Calculations on an N atom (in C4H11NSi; bonded to 2 C and Si) of the adsorbed product of the step N-SiH2(NEt2)* + H → N-SiH2(NEtCHMe)* + H2 (earlier: SiH2(NEt2)2 binds at N-H and loses NEt2 as HNEt2) on β-Si3N4(0001) with 6.0 NH2 and 6.0 NH per nm² (coverage 0.67 per nm²) with HSE06 ΔSCF on r2SCAN+rVV10 geometries (remark: its lab check passed, but had no case like this; the product may have lower forms) yield a core-level N 1s binding energy (from the vacuum level of the adsorbate-free surface, calibrated to one measured line) of 402.96 eV and a core-level N 1s binding-energy shift (relative to the substrate's own line) of 2.52 eV.